Computed values

Sr2Ag2Ge (C2/c)
functional: PBEsol
bulk modulus: 47 GPa

monoclinic NaAgZnCdIn2S6 (Pm)
functional: PBEsol
bulk modulus: 54 GPa

Sc6Sn2O (Fm-3m)
functional: PBEsol
bulk modulus: 88 GPa

Sc3RuGa2Al3 (P-62m)
functional: HSE06
bulk modulus: 105 GPa

monoclinic Y4SiPSe2 (P2/m)
functional: HSE06
bulk modulus: 79 GPa

Bi2O2Se (C2/c)
functional: PBEsol
bulk modulus: 64 GPa

rhombohedral Ba2SrRu3O9 (R-3m)
functional: SevenNet-0 (machine-learned potential)
bulk modulus: 103 GPa

Ge13Si (R3)
functional: PET-OMAD-S (machine-learned potential)
bulk modulus: 66 GPa

trigonal Mo2Ru3Ni (P3m1)
functional: PET-OMat-S (machine-learned potential)
bulk modulus: 249 GPa

tetragonal Pt2NiPd5Ge4Si4 (I4mm)
functional: PET-OMat-S (machine-learned potential)
bulk modulus: 139 GPa

SrCuInSeS2 (Cmc21)
functional: PET-OMat-S (machine-learned potential)
bulk modulus: 44 GPa

trigonal Nb4Al2CN (P-3m1)
functional: PET-OMat-S (machine-learned potential)
bulk modulus: 164 GPa

Ir3Zn2 (R-3m)
functional: PBEsol
bulk modulus: 261 GPa

rhombohedral RbWCl6 (R-3m)
functional: PET-MAD-S 1.6 (machine-learned potential)
bulk modulus: 14 GPa

monoclinic Cd2ZnSeTe2 (Cm)
functional: PBEsol
bulk modulus: 48 GPa

orthorhombic CaAg2Sn (Pmmn)
functional: r²SCAN
remark: doubtful: it relaxed to a cell whose proportions differ from the given one's by over 8%
bulk modulus: 41 GPa

LaZnIn (C2/m)
functional: MACE-MPA-0 (machine-learned potential)
bulk modulus: 52 GPa

monoclinic TlAu3O6 (C2/m)
functional: rVV10
bulk modulus: 78 GPa

rhombohedral Ru2Ir2Co (R3m)
functional: MACE-MPA-0 (machine-learned potential)
bulk modulus: 321 GPa

tetragonal MoNi8 (I4/mmm)
functional: PBEsol
bulk modulus: 243 GPa

monoclinic FeRuPd6Ni4 (C2/m)
functional: r²SCAN
bulk modulus: 195 GPa

orthorhombic Ti3MoRh (Cmcm)
functional: PBEsol
bulk modulus: 175 GPa

rhombohedral MgCdSeTe (R3m)
functional: r²SCAN
bulk modulus: 44 GPa

triclinic Mg2MnI3Br3 (P1)
functional: rVV10
bulk modulus: 20 GPa

orthorhombic NbRh5 (Cmmm)
functional: PBEsol
bulk modulus: 281 GPa

orthorhombic Nb6Mn5Ru (Immm)
functional: PET-OMat-S (machine-learned potential)
bulk modulus: 207 GPa

triclinic Mg2CdHgTe2Se2 (P1)
functional: r²SCAN
bulk modulus: 44 GPa

Cr3Pd2 (I4/mmm)
functional: MACE-MPA-0 (machine-learned potential)
remark: doubtful: it relaxed to a cell whose proportions differ from the given one's by over 8%
bulk modulus: 138 GPa

Hg3ZnS4 (Cm)
functional: MACE-MPA-0 (machine-learned potential)
bulk modulus: 52 GPa

trigonal BaCa2P2 (P-3m1)
functional: PBEsol
remark: doubtful: it relaxed to a cell whose proportions differ from the given one's by over 8%
bulk modulus: 43 GPa

rhombohedral PtCu6 (R-3)
functional: PBEsol
bulk modulus: 184 GPa

tetragonal LaSbO4 (I41/a)
functional: SevenNet-0 (machine-learned potential)
bulk modulus: 113 GPa